Relaxed structures from a DFT study of a Ge vacancy near the interface of SiO2 on Ge(001)

They can include metastable forms and reference structures, such as a clean host or a free molecule. Learned potentials proposed many of the starting structures, and made any amorphous part.

A periodic cell (Ge191H8O142Si60, charge -3, net moment 1 μB), relaxed in HSE06:
401
Lattice="11.3532 11.3532 0 -11.3532 11.3532 0 -0.0758 -0.4005 28.642" pbc="T T T"
O -0.021 5.698 0.375
O -5.717 11.206 0.378
O 5.632 11.215 0.371
O -0.016 17.042 0.374
Ge -1.516 10.108 0.642
Ge 9.834 10.103 0.652
Ge -4.419 6.87 0.798
Ge -4.417 18.22 0.798
Ge -1.074 4.377 0.892
Ge -1.073 15.725 0.894
Ge 6.689 12.461 1.045
Ge 3.651 3.677 1.05
Ge 1.142 6.785 1.141
Ge -6.845 10.038 1.06
Ge 4.51 10.042 1.055
Ge -4.665 12.457 1.052
Ge -9.357 13.189 1.105
Ge 2.003 13.193 1.106
Ge 3.656 15.034 1.053
Ge 1.141 18.131 1.147
Ge -2.918 5.469 2.161
Ge -0.18 8.571 2.162
Ge -2.916 16.822 2.16
Ge -0.18 19.92 2.165
Ge 0.054 2.73 2.307
Ge -5.702 8.325 2.328
Ge 5.653 8.33 2.324
Ge -2.911 11.262 2.277
Ge 8.44 11.268 2.278
Ge 0.058 14.078 2.307
Ge 2.721 5.46 2.427
Ge -8.506 11.284 2.378
Ge 2.85 11.284 2.377
Ge -5.892 14.075 2.376
Ge 5.466 14.075 2.378
Ge 2.722 16.811 2.434
Ge -1.542 7.024 3.591
Ge -1.542 18.373 3.591
Ge 4.188 6.94 3.719
Ge -4.258 9.766 3.727
Ge 1.324 9.838 3.657
Ge 7.095 9.769 3.725
Ge -1.46 12.674 3.665
Ge 9.891 12.677 3.668
Ge -4.327 15.468 3.661
Ge 7.027 15.468 3.666
Ge 4.188 18.289 3.727
Ge 1.324 21.187 3.657
Ge 1.324 4.116 3.884
Ge -7.137 12.619 3.888
Ge 4.22 12.618 3.888
Ge 1.325 15.464 3.886
Ge -0.136 5.619 5.119
Ge 2.739 8.393 5.093
Ge -0.064 11.243 5.12
Ge 11.293 11.247 5.116
Ge -2.899 14.068 5.1
Ge 8.454 14.07 5.108
Ge -5.721 16.891 5.124
Ge 5.634 16.887 5.132
Ge -0.134 16.97 5.117
Ge -2.878 19.713 5.15
Ge 2.741 19.746 5.094
Ge -2.879 8.357 5.155
Ge -5.689 11.173 5.186
Ge 5.671 11.177 5.19
Ge -8.584 14.045 5.25
Ge 2.774 14.043 5.254
Ge -1.515 4.165 6.542
Ge 4.178 9.777 6.547
Ge -1.521 15.522 6.535
Ge 1.328 18.339 6.546
Ge -1.46 21.152 6.542
Ge 1.335 1.27 6.602
Ge -4.324 6.959 6.562
Ge 1.33 6.986 6.551
Ge -7.185 9.783 6.551
Ge -1.469 9.803 6.553
Ge -4.283 12.637 6.558
Ge 1.328 12.629 6.602
Ge 7.08 12.632 6.574
Ge -7.131 15.488 6.581
Ge 4.22 15.485 6.593
Ge -4.32 18.309 6.553
Ge -0.082 2.737 7.96
Ge -2.92 5.546 7.998
Ge 2.767 5.55 7.966
Ge -5.763 8.365 7.964
Ge -0.071 8.391 8.004
Ge 5.604 8.365 7.963
Ge -8.59 11.202 7.998
Ge -2.901 11.206 7.985
Ge 2.763 11.199 7.984
Ge 8.492 11.214 7.989
Ge -5.721 14.049 7.981
Ge -0.093 14.095 7.959
Ge 5.641 14.052 7.997
Ge -2.919 16.903 7.998
Ge 2.769 16.915 7.968
Ge -0.057 19.755 7.995
Ge -1.436 1.287 9.395
Ge 1.37 4.106 9.397
Ge -1.504 6.962 9.428
Ge 4.196 6.954 9.387
Ge -4.384 9.813 9.39
Ge 1.345 9.809 9.425
Ge 7.032 9.787 9.374
Ge -7.147 12.632 9.39
Ge 4.197 12.618 9.392
Ge -1.498 12.666 9.369
Ge -4.32 15.476 9.411
Ge 1.348 15.487 9.389
Ge 7.045 15.475 9.433
Ge -1.489 18.323 9.409
Ge 4.174 18.329 9.402
Ge 1.346 21.152 9.433
Ge 2.754 2.64 10.833
Ge -0.054 5.522 10.815
Ge 5.599 5.532 10.823
Ge -8.524 8.442 10.835
Ge -2.972 8.396 10.81
Ge 2.788 8.379 10.8
Ge 8.454 8.412 10.832
Ge 5.617 11.194 10.812
Ge -0.096 11.264 10.802
Ge -2.923 14.028 10.821
Ge 2.77 14.04 10.804
Ge 8.488 14.032 10.81
Ge -0.051 16.909 10.83
Ge 5.596 16.903 10.816
Ge 0.02 -0.043 10.867
Ge -5.846 11.153 10.863
Ge -1.403 4.028 12.243
Ge 1.381 6.965 12.199
Ge 7.009 6.979 12.228
Ge 4.189 9.786 12.247
Ge -1.575 9.88 12.184
Ge 9.889 9.878 12.201
Ge -4.389 12.615 12.198
Ge 7.07 12.593 12.206
Ge -7.136 15.41 12.209
Ge -1.474 15.436 12.207
Ge 4.197 15.449 12.217
Ge 1.377 18.379 12.192
Ge -4.424 7.027 12.267
Ge 1.341 12.638 12.25
Ge -7.516 10.082 12.413
Ge -9.673 12.394 12.421
Ge -2.917 5.5 13.528
Ge -0.088 8.473 13.48
Ge 2.796 5.495 13.588
Ge 5.649 13.992 13.601
Ge -2.909 16.867 13.574
Ge 2.781 16.9 13.584
Ge 0.051 19.927 13.593
Ge 0.063 2.575 13.689
Ge 5.579 8.374 13.703
Ge -5.944 8.496 13.66
Ge -3.02 11.222 13.69
Ge 2.734 11.18 13.673
Ge 8.456 11.234 13.713
Ge -5.817 13.92 13.695
Ge -0.081 14.029 13.699
Ge -1.463 6.977 14.804
Ge -7.546 12.417 14.803
Ge -1.396 18.355 14.771
Ge -4.264 4.061 14.987
Ge -9.685 9.944 15.024
Ge 4.177 12.612 15.031
Ge -4.303 15.393 14.959
Ge 1.308 15.567 15.044
Ge 1.367 4.16 15.089
Ge 4.139 6.928 15.085
Ge 1.314 9.735 15.086
Ge -4.488 9.82 15.143
Ge 7.004 9.779 15.128
Ge -1.541 12.605 15.114
Ge 4.085 18.336 15.111
Ge -1.405 1.22 15.175
Ge 0.363 6.142 16.167
Ge -2.729 8.478 16.216
Ge 0.364 17.527 16.206
Ge 2.221 7.83 16.311
Ge -8.202 14.298 16.279
Ge 3.026 14.358 16.274
Ge -5.858 16.642 16.34
Ge 5.461 16.665 16.293
Ge 2.156 19.25 16.347
Ge -2.621 19.8 16.257
Ge -2.527 3.027 16.377
Ge -2.579 14.406 16.38
H -1.476 4.131 16.544
Ge -0.386 10.89 16.47
Ge 5.547 11.229 16.514
Ge -5.988 11.346 16.47
H -1.474 15.454 16.544
Ge -0.213 22.144 16.498
O -1.496 9.575 16.817
O 4.238 15.51 16.844
O 4.235 4.21 16.932
O -1.449 20.936 16.871
O -4.853 12.412 17.343
O 6.625 12.335 17.372
O -3.141 7.636 17.711
O 2.475 2.354 17.838
O -4.966 5.69 17.779
O -0.47 6.054 17.756
H 2.509 8.18 17.773
O 4.609 10.44 17.829
O -6.794 10.463 17.831
O 2.436 13.702 17.828
O -4.9 17.054 17.793
O -0.516 17.364 17.764
O -3.083 18.998 17.756
H 2.516 19.389 17.831
O -2.99 2.731 18.081
O -5.692 8.106 18.122
O -2.984 14.027 18.072
O -0.036 -0.05 18.218
O 5.717 8.109 18.156
O -0.084 11.314 18.182
Si -4.466 7.085 18.421
Si 6.946 7.088 18.453
Si -4.338 13.306 18.573
Si 7.056 13.299 18.592
O 1.332 4.562 18.741
O 1.225 15.829 18.789
Si -6.215 9.413 18.904
Si 5.176 9.405 18.937
O 5.877 14.314 18.994
O -5.42 14.402 19.026
Si 2.247 3.293 19.11
Si 2.234 14.63 19.123
Si 0.182 5.605 19.151
Si 0.118 16.929 19.169
O -2.414 10.573 19.349
O 8.957 10.582 19.355
Si -0.814 10.742 19.506
Si 10.562 10.731 19.519
O 3.579 15.339 19.632
O 3.585 3.909 19.746
O -4.965 9.996 19.726
O 6.398 10.034 19.762
O 0.826 6.899 19.888
O -0.286 9.274 19.922
O -4.089 12.452 19.919
O 0.793 18.211 19.897
O -0.302 20.599 19.929
O -4.115 7.014 20.027
O -7.31 8.917 19.977
O 4.061 8.909 19.984
O 7.318 12.477 19.955
O -0.9 4.904 20.113
Si 5.07 15.08 20.13
O -0.992 16.274 20.129
O -4.068 18.379 20.062
Si -3.745 10.908 20.183
Si 7.644 10.924 20.207
Si -6.245 15.123 20.173
O 1.573 2.452 20.323
O 1.696 13.742 20.368
O 5.637 16.518 20.51
O -5.761 16.609 20.501
O -0.513 11.762 20.729
O -0.498 0.376 20.767
Si 0.511 8.203 20.781
Si 0.492 19.526 20.783
Si -4.442 5.881 21.139
O -1.774 2.646 21.22
O -1.829 13.995 21.22
Si -4.466 17.262 21.168
Si -1.735 4.258 21.317
O -3.228 4.836 21.272
Si -7.953 8.403 21.348
O 1.871 8.898 21.323
Si -1.798 15.606 21.339
O -3.299 16.165 21.319
O 1.856 20.215 21.324
Si 3.409 8.417 21.363
O 3.379 6.795 21.508
O 5.042 14.282 21.544
O 3.384 18.131 21.475
O -6.16 14.364 21.606
O -3.525 10.668 21.762
O 7.871 10.664 21.781
O 1.693 15.898 21.841
Si -0.885 1.459 21.883
Si 1.63 2.92 21.868
O 1.688 4.565 21.862
Si -0.923 12.815 21.866
Si 1.631 14.252 21.902
O -0.267 7.686 22.115
O -0.284 19.018 22.123
Si 2.683 5.701 22.489
O 0.352 13.532 22.544
Si 2.686 17.046 22.461
O 0.393 2.172 22.568
O -4.833 6.396 22.639
O -7.171 9.076 22.6
O 4.197 9.101 22.604
O -1.02 4.619 22.732
O 6.502 6.426 22.668
O -8.438 13.787 22.7
O -1.056 15.958 22.741
O 2.857 13.795 22.835
Si -7.081 14.634 22.905
Si 4.242 14.621 22.907
Si -3.183 11.428 23.139
O -1.693 12.028 23.054
O 9.686 12.049 23.081
O 3.889 16.19 23.141
O 3.879 4.838 23.17
Si 8.202 11.436 23.155
O -4.183 12.668 23.402
O 7.191 12.672 23.391
O 1.785 6.583 23.509
O 1.79 17.924 23.484
Si 0.386 7.41 23.575
O -6.486 11.491 23.562
O 4.869 11.52 23.558
Si 0.389 18.746 23.573
Si -6.995 10.002 23.91
Si 4.362 10.031 23.913
O -3.004 5.363 24.147
O 5.121 14.095 24.132
Si -1.42 5.159 24.191
Si -4.274 6.329 24.164
Si -5.561 12.628 24.234
Si 5.814 12.647 24.22
O -6.282 14.064 24.166
Si -1.431 16.507 24.203
O -3.01 16.742 24.167
Si -4.284 17.701 24.191
O 0.641 8.849 24.25
O -3.384 10.373 24.343
O 0.643 20.183 24.252
O 7.986 10.387 24.362
O -0.65 6.551 24.461
O -0.631 17.882 24.471
O -3.803 7.813 24.55
O 7.537 7.831 24.585
O -8.432 10.182 24.61
O 2.92 10.204 24.603
O -5.851 9.384 24.888
O 5.505 9.422 24.897
Si -4.25 9.251 25.111
Si 7.103 9.278 25.131
Si -9.706 9.498 25.308
Si 1.649 9.517 25.304
O -1.12 4.142 25.415
O -5.207 5.738 25.374
O -1.135 15.482 25.42
O -5.215 17.094 25.393
O -5.26 12.361 25.806
O 6.102 12.38 25.795
O -3.054 13.789 26.077
O 8.307 13.803 26.072
O 2.231 8.341 26.247
O -10.538 10.577 26.191
O 0.816 10.592 26.189
O 2.226 19.676 26.255
Si -2.143 3.695 26.591
H -1.72 7.915 26.632
Si -2.153 15.034 26.598
H -1.723 19.3 26.625
O -3.834 9.31 26.681
O 7.514 9.341 26.702
Si -4.808 4.991 26.778
Si -4.48 13.409 26.763
Si 6.883 13.422 26.759
O -5.344 14.796 26.83
O 6.019 14.808 26.831
Si -4.818 16.333 26.791
O -3.18 4.92 26.926
O -3.19 16.257 26.938
Si -2.704 8.521 27.553
Si 8.642 8.532 27.557
Si 2.444 8.358 27.841
Si -10.543 10.856 27.791
Si 0.814 10.866 27.79
Si 2.444 19.704 27.848
O -1.409 3.247 27.945
O -1.413 14.589 27.95
O 5.937 5.735 28.097
O -5.406 5.758 28.078
O -9.693 12.197 28.073
O 1.667 12.205 28.073
O -7.41 8.792 28.221
O 3.944 8.792 28.219
O -4.165 12.826 28.215
O 7.191 12.831 28.208
H 3.92 3.626 28.251
H 3.929 14.985 28.255
O 2.046 6.92 28.408
O 2.055 18.266 28.422
O -9.888 9.511 28.466
O 1.467 9.519 28.462
O -0.612 11.018 28.523
O 10.737 11.007 28.524
O -3.339 18.782 28.529
O -3.329 7.447 28.56

A periodic cell (Ge191H8O142Si60, charge -4), relaxed in HSE06:
401
Lattice="11.3532 11.3532 0 -11.3532 11.3532 0 -0.0758 -0.4005 28.642" pbc="T T T"
O -0.02 5.697 0.374
O -5.719 11.21 0.377
O 5.634 11.215 0.37
O -0.018 17.046 0.373
Ge -1.518 10.109 0.648
Ge 9.831 10.104 0.657
Ge -4.419 6.87 0.8
Ge -4.417 18.22 0.798
Ge -1.074 4.377 0.894
Ge -1.074 15.728 0.894
Ge 3.649 3.677 1.054
Ge 1.141 6.784 1.145
Ge -6.845 10.042 1.063
Ge 4.511 10.043 1.056
Ge -4.667 12.46 1.055
Ge 6.687 12.462 1.051
Ge -9.36 13.189 1.11
Ge 1.997 13.194 1.104
Ge 3.65 15.035 1.054
Ge 1.139 18.133 1.151
Ge -2.92 5.469 2.163
Ge -0.182 8.571 2.165
Ge -2.919 16.822 2.163
Ge -0.182 19.922 2.17
Ge 0.052 2.731 2.312
Ge -5.702 8.328 2.33
Ge 5.654 8.33 2.324
Ge -2.913 11.265 2.28
Ge 8.439 11.271 2.284
Ge 0.054 14.081 2.309
Ge 2.72 5.46 2.431
Ge -8.507 11.285 2.383
Ge 2.847 11.286 2.373
Ge -5.894 14.075 2.382
Ge 5.461 14.077 2.379
Ge 2.72 16.813 2.437
Ge -1.545 7.024 3.593
Ge -1.545 18.374 3.595
Ge 4.189 6.939 3.722
Ge -4.261 9.769 3.732
Ge 1.324 9.839 3.656
Ge 7.094 9.768 3.729
Ge -1.463 12.679 3.67
Ge 9.891 12.678 3.675
Ge -4.33 15.469 3.666
Ge 7.023 15.469 3.668
Ge 4.185 18.293 3.73
Ge 1.322 21.19 3.664
Ge 1.323 4.116 3.89
Ge -7.139 12.62 3.894
Ge 4.212 12.619 3.887
Ge 1.32 15.467 3.889
Ge -0.14 5.619 5.122
Ge 2.736 8.392 5.091
Ge -0.064 11.245 5.118
Ge 11.293 11.249 5.125
Ge -2.905 14.068 5.108
Ge 8.45 14.072 5.11
Ge -5.724 16.889 5.131
Ge 5.632 16.89 5.134
Ge -0.136 16.974 5.124
Ge 2.74 19.749 5.101
Ge -2.881 8.358 5.158
Ge -5.693 11.174 5.195
Ge 5.663 11.177 5.187
Ge -2.877 19.715 5.157
Ge -8.587 14.044 5.26
Ge 2.77 14.046 5.255
Ge -1.517 4.166 6.545
Ge 4.173 9.776 6.547
Ge -1.524 15.524 6.539
Ge 1.334 1.271 6.615
Ge -4.329 6.963 6.566
Ge 1.33 6.985 6.551
Ge 7.031 6.956 6.558
Ge -7.189 9.786 6.563
Ge -1.467 9.806 6.551
Ge -4.289 12.638 6.57
Ge 1.325 12.632 6.602
Ge 7.069 12.631 6.569
Ge -7.133 15.485 6.592
Ge 4.214 15.49 6.593
Ge 1.324 18.345 6.555
Ge -1.459 21.153 6.553
Ge -0.088 2.74 7.967
Ge -2.924 5.548 7.999
Ge 2.756 5.544 7.971
Ge -5.764 8.368 7.973
Ge -0.073 8.391 8.001
Ge 5.596 8.363 7.965
Ge -8.593 11.203 8.016
Ge -2.9 11.204 7.987
Ge 2.759 11.2 7.984
Ge 8.481 11.219 7.985
Ge -5.735 14.039 8.002
Ge -0.093 14.098 7.962
Ge 5.635 14.055 7.993
Ge -2.922 16.903 8.006
Ge 2.772 16.926 7.974
Ge -0.049 19.768 8.016
Ge 1.376 4.094 9.412
Ge 4.191 6.948 9.387
Ge -1.503 6.964 9.427
Ge -4.382 9.821 9.395
Ge 1.342 9.807 9.424
Ge 7.024 9.788 9.37
Ge -7.161 12.625 9.428
Ge 4.192 12.621 9.39
Ge 9.902 12.638 9.392
Ge -1.498 12.667 9.369
Ge -4.324 15.472 9.417
Ge 1.347 15.495 9.39
Ge 7.035 15.476 9.43
Ge -1.49 18.328 9.413
Ge 4.162 18.349 9.417
Ge 1.344 21.169 9.47
Ge -0.063 5.515 10.81
Ge 5.585 5.519 10.83
Ge -2.973 8.392 10.807
Ge 2.781 8.373 10.799
Ge 8.443 8.414 10.832
Ge 5.612 11.196 10.811
Ge -0.098 11.264 10.804
Ge -2.919 14.027 10.827
Ge 2.768 14.047 10.804
Ge 8.481 14.041 10.803
Ge -0.045 16.921 10.836
Ge 5.597 16.913 10.81
Ge 0.014 0.005 10.884
Ge 2.698 2.595 10.876
Ge -8.489 8.487 10.875
Ge -5.849 11.127 10.886
Ge -1.421 4.038 12.249
Ge 1.375 6.955 12.196
Ge 7 6.974 12.223
Ge 4.183 9.784 12.242
Ge -1.576 9.877 12.185
Ge 9.877 9.893 12.183
Ge -4.385 12.609 12.196
Ge 1.34 12.642 12.25
Ge 7.064 12.599 12.202
Ge -7.155 15.384 12.205
Ge -1.469 15.442 12.208
Ge 4.198 15.46 12.213
Ge 1.389 18.401 12.188
Ge -4.409 7.014 12.274
Ge -7.49 10.113 12.518
Ge -9.684 12.335 12.526
Ge -2.918 5.501 13.518
Ge -0.087 8.47 13.479
Ge 0.033 2.58 13.644
Ge 2.784 5.478 13.584
Ge -5.903 8.482 13.632
Ge 5.648 14.003 13.597
Ge -2.908 16.872 13.573
Ge 2.786 16.914 13.582
Ge 0.038 19.943 13.577
Ge 5.568 8.367 13.699
Ge -3.02 11.218 13.696
Ge 2.735 11.182 13.671
Ge 8.444 11.236 13.709
Ge -5.811 13.913 13.695
Ge -0.078 14.034 13.704
Ge -1.459 6.97 14.803
Ge -7.511 12.368 14.792
Ge -1.394 18.366 14.758
Ge -4.269 4.074 14.989
Ge -9.719 9.987 14.999
Ge 4.177 12.62 15.026
Ge -4.301 15.394 14.955
Ge 1.312 15.581 15.041
Ge 1.343 4.138 15.075
Ge 4.126 6.917 15.074
Ge -7.248 6.998 15.098
Ge 1.316 9.735 15.082
Ge 6.991 9.775 15.12
Ge -1.54 12.605 15.119
Ge -1.416 1.23 15.163
Ge -4.477 9.803 15.152
Ge 0.368 6.129 16.159
Ge -2.71 8.477 16.219
Ge -8.219 14.262 16.248
Ge 0.378 17.554 16.192
Ge -2.635 19.794 16.246
Ge 2.217 7.824 16.305
Ge 3.027 14.366 16.27
Ge -5.877 16.626 16.328
Ge 5.452 16.673 16.295
Ge 2.17 19.288 16.311
Ge -2.537 3.025 16.369
Ge -2.572 14.415 16.379
H -1.487 4.13 16.54
Ge -0.379 10.889 16.474
Ge 5.541 11.23 16.51
Ge -5.954 11.352 16.481
H -1.465 15.463 16.533
Ge -0.246 22.141 16.487
O -1.466 9.559 16.834
O 4.226 4.175 16.902
O 4.24 15.508 16.859
O -1.494 20.946 16.887
O 6.622 12.325 17.381
O -4.778 12.367 17.372
O -3.124 7.622 17.712
O -3.097 18.953 17.728
O 2.465 2.338 17.824
O -4.976 5.699 17.786
O -0.461 6.055 17.755
H 2.512 8.177 17.765
O 4.598 10.449 17.831
O -6.778 10.48 17.845
O 2.437 13.703 17.825
O -4.954 17.046 17.805
O -0.494 17.388 17.759
H 2.518 19.426 17.8
O -2.992 2.732 18.081
O -5.666 8.13 18.127
O 5.721 8.126 18.145
O -2.969 14.057 18.082
O -0.068 -0.045 18.211
O -0.083 11.319 18.189
Si -4.455 7.09 18.42
Si 6.927 7.078 18.439
Si -4.301 13.3 18.586
Si 7.06 13.295 18.592
O 1.33 4.549 18.744
O 1.246 15.844 18.782
Si -6.203 9.427 18.912
Si 5.167 9.411 18.932
O 5.882 14.309 19.001
O -5.418 14.369 19.024
Si 2.25 3.278 19.094
Si 0.186 5.599 19.146
Si 2.236 14.63 19.118
Si 0.136 16.941 19.16
O -2.409 10.549 19.357
O 8.942 10.55 19.375
Si -0.809 10.734 19.508
Si 10.548 10.726 19.513
O 3.591 3.898 19.724
O 3.582 15.32 19.655
O -4.971 10.02 19.757
O 6.373 10.043 19.778
O 0.834 6.888 19.894
O -0.271 9.27 19.922
O -4.036 12.464 19.943
O 0.811 18.217 19.902
O -0.291 20.602 19.927
O -4.112 7.019 20.03
O -7.3 8.912 19.978
O 4.053 8.898 19.975
O 7.329 12.475 19.958
O -0.9 4.905 20.112
Si 5.08 15.078 20.136
O -0.973 16.28 20.121
O -4.088 18.374 20.051
Si -3.73 10.91 20.197
Si 7.632 10.919 20.216
Si -6.244 15.098 20.164
O 1.587 2.437 20.317
O 1.675 13.748 20.358
O 5.637 16.522 20.51
O -5.753 16.578 20.511
O -0.518 11.752 20.737
O -0.515 0.374 20.761
Si 0.516 8.194 20.781
Si 0.503 19.532 20.783
Si -4.442 5.887 21.138
O -1.783 2.649 21.218
O -1.811 14.003 21.216
Si -4.464 17.254 21.159
Si -1.736 4.261 21.315
O -3.228 4.842 21.275
Si -7.945 8.403 21.348
O 1.874 8.886 21.334
Si -1.781 15.614 21.329
O -3.281 16.174 21.31
O 1.865 20.22 21.329
Si 3.413 8.409 21.36
O 3.388 6.787 21.505
O 3.389 18.13 21.479
O -6.177 14.335 21.597
O 5.072 14.288 21.557
O -3.505 10.661 21.775
O 7.853 10.665 21.793
O 1.694 15.898 21.843
Si -0.895 1.459 21.875
Si 1.63 2.91 21.859
O 1.691 4.556 21.851
Si -0.917 12.816 21.867
Si 1.632 14.254 21.893
O -0.268 7.68 22.114
O -0.277 19.024 22.122
Si 2.686 5.692 22.479
O 0.362 13.528 22.548
Si 2.688 17.045 22.462
O 0.387 2.17 22.555
O -4.833 6.401 22.641
O -7.162 9.073 22.602
O 4.205 9.097 22.597
O -1.019 4.618 22.731
O 6.507 6.422 22.66
O -8.448 13.779 22.709
O -1.044 15.966 22.735
O 2.867 13.79 22.811
Si -7.087 14.621 22.899
Si 4.248 14.62 22.906
Si -3.173 11.431 23.148
O -1.687 12.043 23.064
O 9.679 12.053 23.079
O 3.888 16.188 23.144
O 3.881 4.827 23.161
Si 8.196 11.439 23.161
O -4.18 12.667 23.403
O 7.187 12.676 23.403
O 1.787 6.573 23.5
O 1.792 17.924 23.486
Si 0.389 7.402 23.571
O -6.483 11.489 23.563
O 4.87 11.515 23.562
Si 0.392 18.749 23.572
Si -6.989 10 23.911
Si 4.367 10.023 23.909
O -3.002 5.366 24.146
O 5.108 14.09 24.143
Si -1.419 5.155 24.189
Si -4.271 6.333 24.164
O 0.645 8.84 24.249
Si -5.558 12.627 24.233
Si 5.808 12.645 24.229
O -6.281 14.061 24.162
Si -1.426 16.509 24.198
O -3.005 16.741 24.16
Si -4.279 17.701 24.182
O 0.648 20.184 24.253
O -3.374 10.379 24.355
O 7.987 10.392 24.371
O -0.644 6.545 24.461
O -3.796 7.817 24.55
O -0.63 17.885 24.47
O 7.545 7.831 24.573
O -8.426 10.178 24.61
O 2.924 10.192 24.599
O -5.844 9.386 24.889
O 5.509 9.414 24.893
Si -4.243 9.254 25.116
Si 7.107 9.273 25.13
Si -9.702 9.498 25.31
Si 1.652 9.508 25.303
O -1.122 4.136 25.413
O -5.204 5.743 25.374
O -1.132 15.482 25.414
O -5.21 17.098 25.386
O -5.259 12.362 25.806
O 6.096 12.379 25.803
O -3.052 13.788 26.076
O 8.306 13.8 26.074
O 2.234 8.334 26.248
O -10.533 10.579 26.189
O 0.821 10.587 26.184
O 2.227 19.676 26.257
Si -2.143 3.692 26.591
H -1.714 7.925 26.634
Si -2.15 15.034 26.595
H -1.715 19.308 26.628
O -3.832 9.309 26.686
O 7.513 9.33 26.702
Si -4.807 4.994 26.778
Si -4.479 13.412 26.763
Si 6.88 13.423 26.763
O -5.341 14.8 26.822
O 6.019 14.811 26.827
Si -4.815 16.336 26.785
O -3.179 4.919 26.923
O -3.187 16.259 26.929
Si -2.701 8.523 27.559
Si 8.646 8.53 27.561
Si 2.445 8.356 27.843
Si -10.545 10.857 27.792
Si 0.812 10.864 27.786
O -1.408 3.248 27.945
O -1.409 14.594 27.947
Si 2.444 19.705 27.852
O 5.939 5.738 28.09
O -5.406 5.758 28.077
O -9.697 12.198 28.076
O 1.662 12.204 28.069
O -7.411 8.796 28.222
O 3.945 8.793 28.218
O -4.169 12.832 28.216
O 7.189 12.836 28.214
H 3.918 3.625 28.254
H 3.923 14.987 28.256
O 2.047 6.919 28.412
O 2.054 18.267 28.424
O -9.891 9.511 28.466
O 1.467 9.518 28.458
O -0.617 11.012 28.513
O 10.731 11.005 28.516
O -3.332 18.77 28.523
O -3.326 7.436 28.551
